| Crystal | Space group | Functional | Remark | Result |
|---|---|---|---|---|
| TiWNiCu | P4mm | HSE06 | doubtful | Hill shear modulus 74.26 GPa; VRH Young's modulus 196.7 GPa; C11 310.1 GPa; C12 116.3 GPa; C13 139.4 GPa; C33 268.0 GPa |
| Sn5Ge4Si7 | Pm | PBEsol | - | Hill shear modulus 32.89 GPa; VRH Young's modulus 84.08 GPa; Poisson's ratio from the Hill-averaged bulk and shear moduli 0.278; empirically predicted hardness HV 4.966 GPa |
| Ni3Sn2Sb2 | Cm | MACE-MPA-0 (machine-learned potential) | - | Hill shear modulus 44.51 GPa; VRH Young's modulus 116.0 GPa; Poisson's ratio from the Hill-averaged bulk and shear moduli 0.303; longitudinal wave speed cL in a polycrystal 4.334 km/s; vt (polycrystal) 2.305 km/s; Debye temperature ΘD from the average sound velocity 289.4 K |
| Ta2MoN3 | P-62m | PET-OMAD-S (machine-learned potential) | - | Hill shear modulus 163.8 GPa; VRH Young's modulus 418.6 GPa; C11 498.6 GPa; C12 238.0 GPa; C13 174.2 GPa; C33 661.8 GPa |
| LuInI6 | C2 | PET-MAD-S 1.6+D3(BJ) (machine-learned potential) | - | Hill shear modulus 8.14 GPa; VRH Young's modulus 19.95 GPa; Poisson's ratio from the Hill-averaged bulk and shear moduli 0.226 |
| Ba4SiGe7 | R3 | PET-OMAD-S (machine-learned potential) | - | Hill shear modulus 30.25 GPa; VRH Young's modulus 74.40 GPa; highest Γ-point phonon frequency of the simulation cell 308.8 1/cm; energy of mixing ΔE_mix (reference states: BaSi2 and BaGe2, both in space group P4332) 1.515 meV/atom; Poisson's ratio from the Hill-averaged bulk and shear moduli 0.230; longitudinal wave speed cL in a polycrystal 3.925 km/s |
| Ba3La6Co2Cu | P-31m | PET-OMat-S (machine-learned potential) | - | Hill shear modulus 6.98 GPa; VRH Young's modulus 18.49 GPa; highest Γ-point phonon frequency of the simulation cell 142.3 1/cm; Poisson's ratio from the Hill-averaged bulk and shear moduli 0.324; longitudinal wave speed cL in a polycrystal 2.288 km/s; vt (polycrystal) 1.167 km/s |
| Tl2HgBr4 | C2/m | PET-MAD-S 1.6 (machine-learned potential) | - | Hill shear modulus 5.60 GPa; VRH Young's modulus 14.44 GPa; Poisson's ratio from the Hill-averaged bulk and shear moduli 0.290; longitudinal wave speed cL in a polycrystal 1.728 km/s; vt (polycrystal) 0.941 km/s; Debye temperature ΘD from the average sound velocity 95.66 K |
| Mg3HfTiMnN6 | C2 | SevenNet-l3i5 (machine-learned potential) | - | Hill shear modulus 100.5 GPa; VRH Young's modulus 254.9 GPa; highest Γ-point phonon frequency of the simulation cell 657.7 1/cm; energy of mixing ΔE_mix (reference states: Mg3HfTi2N6 and Mg3HfMn2N6, both in space group C2/m) 3.722 meV/atom; Poisson's ratio from the Hill-averaged bulk and shear moduli 0.268; longitudinal wave speed cL in a polycrystal 7.291 km/s |
| AgCu9 | C2/m | PET-MAD-S 1.6 (machine-learned potential) | - | Hill shear modulus 46.16 GPa; VRH Young's modulus 123.6 GPa; Poisson's ratio from the Hill-averaged bulk and shear moduli 0.339; longitudinal wave speed cL in a polycrystal 4.508 km/s; vt (polycrystal) 2.223 km/s; Debye temperature ΘD from the average sound velocity 323.8 K |
| Ta16AgAu | C2/m | PET-OMat-S (machine-learned potential) | - | Hill shear modulus 54.50 GPa; VRH Young's modulus 148.9 GPa; highest Γ-point phonon frequency of the simulation cell 166.8 1/cm; energy of mixing ΔE_mix (reference states: Ta8Au and Ta8Ag, both in space group I4/mmm) -1.154 meV/atom; Poisson's ratio from the Hill-averaged bulk and shear moduli 0.366; longitudinal wave speed cL in a polycrystal 3.981 km/s |
| Cr3FeCo8 | Cm | MACE-MPA-0 (machine-learned potential) | - | Hill shear modulus 107.1 GPa; VRH Young's modulus 276.5 GPa; highest Γ-point phonon frequency of the simulation cell 252.6 1/cm; energy of mixing ΔE_mix (reference states: CrCo2 and FeCo2, both in space group Cmcm) 10.53 meV/atom; Poisson's ratio from the Hill-averaged bulk and shear moduli 0.290; longitudinal wave speed cL in a polycrystal 6.426 km/s |
| Cu2TeSe3 | Cc | PBEsol | - | Hill shear modulus 18.86 GPa; VRH Young's modulus 49.38 GPa; Poisson's ratio from the Hill-averaged bulk and shear moduli 0.309; longitudinal wave speed cL in a polycrystal 3.334 km/s; vt (polycrystal) 1.753 km/s |
| CuAu3Ag2Zn8 | Pm | PET-OMat-S (machine-learned potential) | - | Hill shear modulus 19.65 GPa; VRH Young's modulus 54.75 GPa; highest Γ-point phonon frequency of the simulation cell 199.9 1/cm; Poisson's ratio from the Hill-averaged bulk and shear moduli 0.393; longitudinal wave speed cL in a polycrystal 3.364 km/s; vt (polycrystal) 1.411 km/s |
| Zr6AlAs2 | P-62m | PET-OMat-S (machine-learned potential) | - | Hill shear modulus 51.48 GPa; VRH Young's modulus 134.1 GPa; C11 186.5 GPa; C12 90.16 GPa; C13 82.57 GPa; C33 145.7 GPa |
| V8AlGa3 | Immm | PET-MAD-S 1.6 (machine-learned potential) | - | Hill shear modulus 61.35 GPa; VRH Young's modulus 162.2 GPa; highest Γ-point phonon frequency of the simulation cell 346.3 1/cm; energy of mixing ΔE_mix (reference states: V2Ga and V2Al, both in space group I4/mmm) -0.945 meV/atom; Poisson's ratio from the Hill-averaged bulk and shear moduli 0.322; longitudinal wave speed cL in a polycrystal 6.023 km/s |
| Hf2ZrRu3Co3Al3 | Imm2 | PET-OMat-S (machine-learned potential) | - | Hill shear modulus 91.49 GPa; VRH Young's modulus 235.2 GPa; highest Γ-point phonon frequency of the simulation cell 314.8 1/cm; energy of mixing ΔE_mix (reference states: HfRuCoAl and ZrRuCoAl, both in space group F-43m) 0.213 meV/atom; Poisson's ratio from the Hill-averaged bulk and shear moduli 0.286; longitudinal wave speed cL in a polycrystal 5.643 km/s |
| BaCaAsP | P3m1 | PBEsol | - | Hill shear modulus 25.80 GPa; VRH Young's modulus 65.06 GPa; energy of mixing ΔE_mix (reference states: BaCaAs2 and BaCaP2, both in space group P-6m2) 8.088 meV/atom; Poisson's ratio from the Hill-averaged bulk and shear moduli 0.261; longitudinal wave speed cL in a polycrystal 4.446 km/s; vt (polycrystal) 2.529 km/s |
| CsRbNiBi2 | Cmcm | PET-OMat-S+D3(BJ) (machine-learned potential) | - | Hill shear modulus 8.93 GPa; VRH Young's modulus 22.70 GPa; highest Γ-point phonon frequency of the simulation cell 237.9 1/cm; energy of mixing ΔE_mix (reference states: Cs2NiBi2 and Rb2NiBi2, both in space group Cmcm) -8.469 meV/atom; Poisson's ratio from the Hill-averaged bulk and shear moduli 0.271; longitudinal wave speed cL in a polycrystal 2.096 km/s |
| Co3In2O8 | C2/m | PET-OMat-S (machine-learned potential) | - | Hill shear modulus 64.90 GPa; VRH Young's modulus 172.1 GPa; Poisson's ratio from the Hill-averaged bulk and shear moduli 0.326; longitudinal wave speed cL in a polycrystal 6.287 km/s; vt (polycrystal) 3.196 km/s; Debye temperature ΘD from the average sound velocity 483.3 K |
| Fe2Sb3 | R-3c | PET-OMat-S (machine-learned potential) | - | Hill shear modulus 38.70 GPa; VRH Young's modulus 103.7 GPa; C11 142.2 GPa; C12 98.32 GPa; C13 92.52 GPa; C33 127.5 GPa |
| BaSb2O6 | P-31m | PBEsol | - | Hill shear modulus 41.57 GPa; VRH Young's modulus 108.6 GPa; C11 205.1 GPa; C12 99.25 GPa; C13 50.88 GPa; C33 103.2 GPa |
| Zr2Pt2Ga | C2/c | PET-MAD-S 1.6 (machine-learned potential) | - | Hill shear modulus 46.68 GPa; VRH Young's modulus 127.6 GPa; Poisson's ratio from the Hill-averaged bulk and shear moduli 0.367; longitudinal wave speed cL in a polycrystal 4.332 km/s; vt (polycrystal) 1.988 km/s; Debye temperature ΘD from the average sound velocity 254.2 K |
| SrB2C2 | P4/mbm | PET-OMat-S (machine-learned potential) | - | Hill shear modulus 87.23 GPa; VRH Young's modulus 211.8 GPa; C11 351.4 GPa; C12 169.6 GPa; C13 18.15 GPa; C33 155.1 GPa |